First-principles data

Q: What does r²SCAN-D4//ωB97X-D3(BJ) give for gaseous SiH(SiH3)2 (name: hydridobis(silyl)silicon)?
A: The ionization energy (adiabatic) is 7.57 eV.

Q: What does DFT (r2SCAN) give for a Ga atom (bonded to 4 O; 3.58 Å from the defect) at interstitial H (charge +1; as a hydroxyl; nearest metals Ga at 2.5 Å, Zn at 2.5 Å, In at 3.0 Å, Ga at 3.4 Å and In at 3.4 Å) in amorphous In-Ga-Zn-O (In:Ga:Zn = 1:4:1) (remark: such values missed their lab check; a learned potential made the glass)?
A: The C_Q (e²qQ/h) of ⁷¹Ga is 19.4 MHz and the electric-field-gradient (EFG) asymmetry η is 0.38.

Task: estimate the DFT (r2SCAN) result for an O vacancy in amorphous InGaZnO4 (cooled at 270 K/ps) (mean over O sites bonded to 1 In + 1 Ga + 1 Zn) (remark: a learned potential made the glass; not checked against measurements).
Answer: energy offset from the mean O site, q = +2 0.02 eV

Task: estimate the r²SCAN+rVV10 result for the etch step (*Si)3SiF + HCl(g) → (*Si)2SiClF + *SiH (HCl breaking the Si-Si back bond) on (111)-oriented silicon in which every top surface atom carries one F atom (lateral cell size: 1.15 nm²) (remark: its k-points omit Γ, so the gap may be too wide).
Answer: energy of the highest occupied state of the initial slab, referenced to vacuum -6.83 eV and E_LUMO − E_vac of the slab before reaction -5.54 eV